Computed values

parallel bilayer of MoSi2N4 midway between AbBcBbA BcCaCcB and AbBcBbA CaAbAaC stacking, stacking listed bottom to top, anions in uppercase
functional: LDA
remark: not checked against measurements
energy relative to AbBcBbA BcCaCcB stacking: 9.74 meV per unit cell
d_int (distance between the layers' facing atomic planes): 3.103 Å

parallel bilayer of WSi2N4 midway between AbBcBbA BcCaCcB and AbBcBbA CaAbAaC stacking, stacking listed bottom to top, anions in uppercase
functional: optB86b-vdW
remark: not checked against measurements; sensitive to the choice of valence shells
energy relative to AbBcBbA BcCaCcB stacking: 11.82 meV per unit cell
d_int (distance between the layers' facing atomic planes): 3.073 Å